Computed values

tetragonal RuCu8 in I4/mmm was studied in GFN1-xTB (tight binding), where its shear modulus (Hill average) equals 20.77 GPa, its Young's modulus (Hill average) equals 57.22 GPa, its elastic constant C11 equals 104.3 GPa, its elastic constant C12 equals 54.87 GPa, its elastic constant C13 equals 72.87 GPa and its elastic constant C33 equals 92.86 GPa.
Within PET-OMAD-S (machine-learned potential), kesterite Ag2ZnSiS4 is found to have a shear modulus (Hill average) of 20.61 GPa, a Young's modulus (Hill average) of 56.34 GPa, an elastic constant C11 of 92.50 GPa, an elastic constant C12 of 64.24 GPa, an elastic constant C13 of 60.48 GPa and an elastic constant C33 of 83.13 GPa.